| formula | space group | system | method | remark | isotropic ⁶⁹Ga hyperfine coupling a [MHz] | axial ⁶⁹Ga hyperfine coupling b (A∥ = a + 2b) [MHz] |
|---|---|---|---|---|---|---|
| wurtzite gallium nitride | #186 | Co substitutional on Ga, charge 0, spin 2, about Cs symmetry, nucleus: Ga with 4 N at 1.94 to 1.95 Å, 3.18 Å from the atom with the most spin, mean of 2 alike, the lower in isotropic coupling's size of 2 such | PBEsol on HSE06 geometries | not a gapped ground state in this method; the isotropic part lacks core polarization | 5.20 | 1.25 |
| beta-gallium oxide | - | Ni substitutional on Ga, charge -1, spin 1, on the Ga site with 6 O at a mean 2.00 Å, about Cs symmetry, nucleus: Ga with 6 O at 1.90 to 2.12 Å, 3.02 Å from the atom with the most spin, mean of 2 alike | PBEsol on HSE06 geometries | the isotropic part lacks core polarization | -10.6 | 0.40 |
| InGaZnO4 | P2/m | S on O's site, Ga and Zn ordered in rows, charge +1, spin 1/2, on the O site with 2 Ga and 2 Zn at a mean 2.03 Å, about Cs symmetry, nucleus: Ga with 3 O at 1.82 to 1.89 Å and 1 S at 2.25 Å, 2.25 Å from the atom with the most spin, mean of 2 alike | PBEsol on HSE06 geometries | this charge is never the stable one; the isotropic part lacks core polarization | -28.8 | -0.78 |